Computed values

Q: What does PBE give for tetragonal ordered Hf$_{0.5}$Zr$_{0.5}$S$_2$ [P-4m2, No. 115]?
A: The volume per atom is 21 Å^3/atom.

Task: estimate the PBEsol result for chalcopyrite CuInSe$_2$ [I-42d, No. 122] (+2.25% shear strain between [100] and [001]) (remark: doubtful).
Answer: shear component of the stress tensor 0.716 GPa

Task: estimate the PET-MAD-S 1.6 (machine-learned potential) result for Al6P2As3Sb [Cm] (-0.8% uniaxial strain along [001]).
Answer: volume per atom 23 Å^3/atom

Task: estimate the GW (G0W0 from PBE) result for orthorhombic ordered Mg$_{0.75}$Zn$_{0.25}$O [Cmmm, No. 65].
Answer: calculated smallest direct gap 5.680 eV

Q: What does r2SCAN give for trigonal In$_3$Al$_3$N$_5$P [P3m1, No. 156]?
A: The density is 5.049 g cm⁻³, the average distance from each atom to its closest neighbor is 2.003 Å, the a is 3.439 Å, the unit-cell edge length c is 16.90 Å and the mean first-shell distance at the In site is 2.141 Å.

Task: estimate the PBE result for cubic SrVO3 [Pm-3m].
Answer: a 3.872 Å, density 5.336 g cm⁻³, average distance from each atom to its closest neighbor 2.096 Å, minimum first-shell distance around O 1.936 Å and maximum first-shell bond length around oxygen 1.936 Å
Experimentally, it has a = 3.842 Å (cubic perovskite, powder X-ray diffraction).

Task: estimate the MACE-MPA-0 (machine-learned potential) result for VFe3N [P4/mmm].
Answer: Hill shear modulus 86.86 GPa, Hill Young's modulus E$_H$ 227.1 GPa, elastic constant C$_{11}$ 277.3 GPa, elastic constant C$_{12}$ 130.3 GPa, elastic constant C$_{13}$ 131.3 GPa and elastic constant C$_{33}$ 470.3 GPa

Task: estimate the WC result for monoclinic Al$_2$TaNbO$_8$ [Cm, No. 8] (+1.5% biaxial strain in the (001) plane).
Answer: volume per atom 12 Å^3/atom